Task: estimate the r2SCAN shifted to the HSE06 gap result for tetragonal Li2LaPrO2Se2 (space group P4mm) (remark: 4f levels left out).
Answer: onset of direct absorption at 1 per μm 4.21 eV, calculated onset above band gap 0.61 eV, onset of direct absorption at 10 per μm 4.57 eV, direct absorption at 589 nm 0.00 per μm and efficiency of an ideal solar cell 0.5 μm thick by direct absorption 0.1 %

Q: What does r2SCAN+rVV10 shifted to the HSE06 gap give for Rb2SnSeS2 (space group C2/m)?
A: The onset of direct absorption at 1 per μm is 3.19 eV, the calculated onset above band gap is 0.17 eV, the onset of direct absorption at 10 per μm is 3.78 eV, the direct absorption at 589 nm is 0.00 per μm and the efficiency of an ideal solar cell 0.5 μm thick by direct absorption is 2.7 %.

Q: What does r2SCAN shifted to the HSE06 gap give for triclinic SrCaAs2O7 (space group P-1)?
A: The onset of direct absorption at 1 per μm is 5.97 eV, the calculated onset above band gap is 0.27 eV, the onset of direct absorption at 10 per μm is 6.64 eV, the direct absorption at 589 nm is 0.00 per μm and the efficiency of an ideal solar cell 0.5 μm thick by direct absorption is 0.0 %.

Task: estimate the r2SCAN+rVV10 shifted to the HSE06 gap result for orthorhombic ZnAl4S7 (space group Pmn2_1).
Answer: onset of direct absorption at 1 per μm 4.49 eV, calculated onset above band gap 0.31 eV, onset of direct absorption at 10 per μm 4.79 eV, direct absorption at 589 nm 0.00 per μm and efficiency of an ideal solar cell 0.5 μm thick by direct absorption 0.0 %

Q: What does r2SCAN+rVV10 shifted to the HSE06 gap give for TiSnO3 (space group P21/m)?
A: The onset of direct absorption at 1 per μm is 3.39 eV, the calculated onset above band gap is 0.31 eV, the onset of direct absorption at 10 per μm is 3.76 eV, the direct absorption at 589 nm is 0.00 per μm and the efficiency of an ideal solar cell 0.5 μm thick by direct absorption is 1.8 %.

Task: estimate the r2SCAN shifted to the HSE06 gap result for monoclinic K4Mo5O15(SeO3)2·2H2O (space group C2).
Answer: onset of direct absorption at 1 per μm 4.20 eV, calculated onset above band gap 0.05 eV, onset of direct absorption at 10 per μm 4.94 eV, direct absorption at 589 nm 0.00 per μm and efficiency of an ideal solar cell 0.5 μm thick by direct absorption 0.0 %

Task: estimate the r2SCAN+rVV10 shifted to the HSE06 gap result for GeTaF7 (space group P21/m).
Answer: onset of direct absorption at 1 per μm 5.91 eV, calculated onset above band gap 0.04 eV, onset of direct absorption at 10 per μm 6.03 eV, direct absorption at 589 nm 0.00 per μm and efficiency of an ideal solar cell 0.5 μm thick by direct absorption 0.0 %

Q: What does r2SCAN shifted to the HSE06 gap give for monoclinic Sr2IF3 (space group C2/m)?
A: The onset of direct absorption at 1 per μm is 5.36 eV, the calculated onset above band gap is 0.21 eV, the onset of direct absorption at 10 per μm is 5.77 eV, the direct absorption at 589 nm is 0.00 per μm and the efficiency of an ideal solar cell 0.5 μm thick by direct absorption is 0.0 %.

Task: estimate the r2SCAN shifted to the HSE06 gap result for Lu2WO6 (space group P2/c).
Answer: onset of direct absorption at 1 per μm 4.79 eV, calculated onset above band gap 0.05 eV, onset of direct absorption at 10 per μm 4.97 eV, direct absorption at 589 nm 0.00 per μm and efficiency of an ideal solar cell 0.5 μm thick by direct absorption 0.0 %

Q: What does r2SCAN shifted to the HSE06 gap give for Rb2HgF4 (space group I4/mmm)?
A: The onset of direct absorption at 1 per μm is 5.23 eV, the calculated onset above band gap is 1.61 eV, the onset of direct absorption at 10 per μm is 5.30 eV, the direct absorption at 589 nm is 0.00 per μm and the efficiency of an ideal solar cell 0.5 μm thick by direct absorption is 0.0 %.

Task: estimate the r2SCAN+rVV10 shifted to the HSE06 gap result for Rb2LiAlBr6 (space group P-3m1).
Answer: onset of direct absorption at 1 per μm 4.77 eV, calculated onset above band gap 0.43 eV, onset of direct absorption at 10 per μm 5.79 eV, direct absorption at 589 nm 0.00 per μm and efficiency of an ideal solar cell 0.5 μm thick by direct absorption 0.0 %

Task: estimate the r2SCAN shifted to the HSE06 gap result for hexagonal Nd3NiAlS7 (space group P6_3) (remark: 4f levels left out).
Answer: onset of direct absorption at 1 per μm 3.02 eV, calculated onset above band gap 0.10 eV, onset of direct absorption at 10 per μm 3.12 eV, direct absorption at 589 nm 0.00 per μm and efficiency of an ideal solar cell 0.5 μm thick by direct absorption 4.0 %

Q: What does r2SCAN+rVV10 shifted to the HSE06 gap give for monoclinic KNaAgBr3 (space group P2_1/m)?
A: The onset of direct absorption at 1 per μm is 3.64 eV, the calculated onset above band gap is 0.05 eV, the onset of direct absorption at 10 per μm is 4.20 eV, the direct absorption at 589 nm is 0.00 per μm and the efficiency of an ideal solar cell 0.5 μm thick by direct absorption is 0.8 %.

Task: estimate the r2SCAN shifted to the HSE06 gap result for Li3Mg2NbO6 (space group Fddd).
Answer: onset of direct absorption at 1 per μm 5.55 eV, calculated onset above band gap 0.29 eV, onset of direct absorption at 10 per μm 5.77 eV, direct absorption at 589 nm 0.00 per μm and efficiency of an ideal solar cell 0.5 μm thick by direct absorption 0.0 %

Task: estimate the r2SCAN+rVV10 shifted to the HSE06 gap result for C14H10ClNO2 (space group P-1).
Answer: onset of direct absorption at 1 per μm 4.74 eV, calculated onset above band gap 0.03 eV, onset of direct absorption at 10 per μm 4.89 eV, direct absorption at 589 nm 0.00 per μm and efficiency of an ideal solar cell 0.5 μm thick by direct absorption 0.0 %

Task: estimate the r2SCAN+rVV10 shifted to the HSE06 gap result for CaThBr6 (space group C2/m).
Answer: onset of direct absorption at 1 per μm 5.03 eV, calculated onset above band gap 0.22 eV, onset of direct absorption at 10 per μm 5.16 eV, direct absorption at 589 nm 0.00 per μm and efficiency of an ideal solar cell 0.5 μm thick by direct absorption 0.0 %

Q: What does r2SCAN shifted to the HSE06 gap give for UMoO6 (space group P21/c)?
A: The onset of direct absorption at 1 per μm is 4.27 eV, the calculated onset above band gap is 0.09 eV, the onset of direct absorption at 10 per μm is 4.36 eV, the direct absorption at 589 nm is 0.00 per μm and the efficiency of an ideal solar cell 0.5 μm thick by direct absorption is 0.0 %.

Q: What does r2SCAN+rVV10 shifted to the HSE06 gap give for triclinic C15H16N2O4 (space group P-1)?
A: The onset of direct absorption at 1 per μm is 3.84 eV, the calculated onset above band gap is 0.24 eV, the onset of direct absorption at 10 per μm is 4.77 eV, the direct absorption at 589 nm is 0.00 per μm and the efficiency of an ideal solar cell 0.5 μm thick by direct absorption is 0.3 %.

Task: estimate the r2SCAN shifted to the HSE06 gap result for tetragonal ordered Zr0.5Ti0.5O2 (space group I4_1md).
Answer: onset of direct absorption at 1 per μm 4.21 eV, calculated onset above band gap 0.30 eV, onset of direct absorption at 10 per μm 4.60 eV, direct absorption at 589 nm 0.00 per μm and efficiency of an ideal solar cell 0.5 μm thick by direct absorption 0.0 %

Task: estimate the r2SCAN shifted to the HSE06 gap result for orthorhombic calcium hydrogen difluoride (space group Fddd).
Answer: onset of direct absorption at 1 per μm 10.46 eV, calculated onset above band gap 0.31 eV, onset of direct absorption at 10 per μm 10.97 eV, direct absorption at 589 nm 0.00 per μm and efficiency of an ideal solar cell 0.5 μm thick by direct absorption 0.0 %

Q: What does r2SCAN+U shifted to the HSE06 gap give for stibivanite (VSb2O5) (space group C2/c)?
A: The onset of direct absorption at 1 per μm is 3.69 eV, the calculated onset above band gap is 0.13 eV, the onset of direct absorption at 10 per μm is 4.72 eV, the direct absorption at 589 nm is 0.00 per μm and the efficiency of an ideal solar cell 0.5 μm thick by direct absorption is 0.6 %.

Q: What does r2SCAN shifted to the HSE06 gap give for monoclinic Rb2Tl2ZnF6 (space group C2/m)?
A: The onset of direct absorption at 1 per μm is 5.11 eV, the calculated onset above band gap is 0.41 eV, the onset of direct absorption at 10 per μm is 5.38 eV, the direct absorption at 589 nm is 0.00 per μm and the efficiency of an ideal solar cell 0.5 μm thick by direct absorption is 0.0 %.

Q: What does r2SCAN+rVV10 shifted to the HSE06 gap give for triclinic C16H26Cl4N2O8Pt (space group P-1)?
A: The onset of direct absorption at 1 per μm is 3.93 eV, the calculated onset above band gap is 0.22 eV, the onset of direct absorption at 10 per μm is 4.38 eV, the direct absorption at 589 nm is 0.00 per μm and the efficiency of an ideal solar cell 0.5 μm thick by direct absorption is 0.1 %.

Q: What does r2SCAN shifted to the HSE06 gap give for K3Si(NO3)F6 (space group P63/mmc)?
A: The onset of direct absorption at 1 per μm is 7.03 eV, the calculated onset above band gap is 1.45 eV, the onset of direct absorption at 10 per μm is 7.06 eV, the direct absorption at 589 nm is 0.00 per μm and the efficiency of an ideal solar cell 0.5 μm thick by direct absorption is 0.0 %.

Q: What does r2SCAN shifted to the HSE06 gap give for rhombohedral Na4Ce3BiS8 (space group R-3m)?
A: The onset of direct absorption at 1 per μm is 3.30 eV, the calculated onset above band gap is 0.13 eV, the onset of direct absorption at 10 per μm is 5.58 eV, the direct absorption at 589 nm is 0.00 per μm and the efficiency of an ideal solar cell 0.5 μm thick by direct absorption is 1.7 %.

Task: estimate the r2SCAN shifted to the HSE06 gap result for Na4PbSi2S6 (space group C2).
Answer: onset of direct absorption at 1 per μm 3.57 eV, calculated onset above band gap 0.49 eV, onset of direct absorption at 10 per μm 3.77 eV, direct absorption at 589 nm 0.00 per μm and efficiency of an ideal solar cell 0.5 μm thick by direct absorption 1.0 %

Task: estimate the r2SCAN shifted to the HSE06 gap result for monoclinic strontium magnesium tungstate (space group P2_1/c).
Answer: onset of direct absorption at 1 per μm 4.73 eV, calculated onset above band gap 0.24 eV, onset of direct absorption at 10 per μm 5.07 eV, direct absorption at 589 nm 0.00 per μm and efficiency of an ideal solar cell 0.5 μm thick by direct absorption 0.0 %

Task: estimate the r2SCAN shifted to the HSE06 gap + SOC result for triclinic C12H12BiI3N2 (space group P-1).
Answer: onset of direct absorption at 1 per μm 2.93 eV, calculated onset above band gap 0.04 eV, onset of direct absorption at 10 per μm 2.95 eV, direct absorption at 589 nm 0.00 per μm and efficiency of an ideal solar cell 0.5 μm thick by direct absorption 5.4 %

Task: estimate the r2SCAN shifted to the HSE06 gap result for HgPu(PO4)2 (space group C2/m).
Answer: onset of direct absorption at 1 per μm 3.39 eV, calculated onset above band gap 0.46 eV, onset of direct absorption at 10 per μm 4.78 eV, direct absorption at 589 nm 0.00 per μm and efficiency of an ideal solar cell 0.5 μm thick by direct absorption 1.2 %

Task: estimate the r2SCAN+rVV10 shifted to the HSE06 gap result for orthorhombic Te6O11Cl2 (space group Cmcm).
Answer: onset of direct absorption at 1 per μm 4.26 eV, calculated onset above band gap 0.12 eV, onset of direct absorption at 10 per μm 4.37 eV, direct absorption at 589 nm 0.00 per μm and efficiency of an ideal solar cell 0.5 μm thick by direct absorption 0.0 %

Q: What does r2SCAN+U+rVV10 shifted to the HSE06 gap give for tetragonal CsMnIn2Cl5 (space group I4/mcm)?
A: The onset of direct absorption at 1 per μm is 3.38 eV, the calculated onset above band gap is 0.04 eV, the onset of direct absorption at 10 per μm is 4.13 eV, the direct absorption at 589 nm is 0.00 per μm and the efficiency of an ideal solar cell 0.5 μm thick by direct absorption is 1.8 %.

Task: estimate the r2SCAN+U shifted to the HSE06 gap result for CsRbUCl6 (space group P-31c).
Answer: onset of direct absorption at 1 per μm 4.74 eV, calculated onset above band gap 1.43 eV, onset of direct absorption at 10 per μm 5.83 eV, direct absorption at 589 nm 0.00 per μm and efficiency of an ideal solar cell 0.5 μm thick by direct absorption 0.2 %